r2SCAN+U gives MnCoMg14O16 (space group P4/mmm, No. 123) (at 600 K) a cubic forces at classical thermal displacements percent of harmonic of 18 and a four phonon percent of heat carrying phonons scattering of 10.

r2SCAN+rVV10 predicts that BeGeSb2 (space group I-42d, No. 122) (at 600 K) has a cubic forces at classical thermal displacements percent of harmonic of 23, a four phonon percent of heat carrying phonons scattering of 20 and a tunnelling percent of conductivity of 1.

r2SCAN meta-GGA gives Ta2Ca3O8 (space group C2/c, No. 15) (at 300 K) a cubic forces at classical thermal displacements percent of harmonic of 15, a four phonon percent of heat carrying phonons scattering of 15 and a tunnelling percent of conductivity of 32.

r2SCAN meta-GGA predicts that half-Heusler HfCoBi (space group F-43m) (at 600 K) has a cubic forces at classical thermal displacements percent of harmonic of 17, a four phonon percent of heat carrying phonons scattering of 8 and a tunnelling percent of conductivity of 1.